DFT results

Crystal; Symmetry; System; Theory; Remark; Result
rutile GeO2; P42/mnm, no. 136; Mo on the Ge site, charge 0, spin 1, about D2h symmetry, nucleus: Mo with 6 O at 1.97 to 1.99 Å, part of the defect and with the most spin; HSE06; "transition-metal guests' couplings missed their lab check; the orbital term is left out, and may be large"; "a_iso for molybdenum-95 75.5 MHz; anisotropic ⁹⁵Mo hyperfine constant b (A∥ = a + 2b) -14.1 MHz"
Al3Pt2; P-3m1, no. 164; isolated 1.06 nm thick (01-12) slab, conduction along [2-1-10] at 300 K, 15 atomic planes thick; RPBE on rescaled r2SCAN geometries; not checked against measurements; "Sharvin conductance per unit width 6.63 G₀/nm; G_ballistic/A 0.480 ×10¹⁵ S/m²; bulk-normalized ballistic conductance per area 1.01; conductivity normalised by its bulk value at the same constant τ 0.757"
clean Au(111) single-crystal surface; -; ordered monolayer of the alkyne C8H6 (R-C≡CH → RCC* + ½ H2, R = phenyl), 4.58 molecules per square nanometre, with 2 in the computational cell; optB88-vdW on rev-vdW-DF2 geometries; "this kind of calculation missed its lab check; such changes were mostly too negative; noisy by about 0.05 eV; without the herringbone reconstruction"; ΔΦ -2.01 eV
bond scission in cyclo[CH(SiH3)CHCHCHCH]* giving (Cp)* and SiH3* on the Si-terminated (210) facet of HfSi (cell edges b < c < a); -; -; rev-vdW-DF2; this method missed its lab check; "Ea from the adsorbed reactant 0.43 eV; Ea,app (from the gas-phase reactant) -1.51 eV"